Simulation summary

With DFT-LDA, we obtain for Mo1 Nb6 Ru1 in I4/mmm, #139 (shear strain of +1.2% between the [110] and [001] directions) an average DOS within approximately ±0.2 eV of the Fermi level of 0.651 states/eV per atom.
Calculations on Cl1 Ge1 H3 in Cmc2_1, #36 (-1% (001) biaxial strain) with DFT-LDA yield an effective mass of electrons of 0.54 m_e.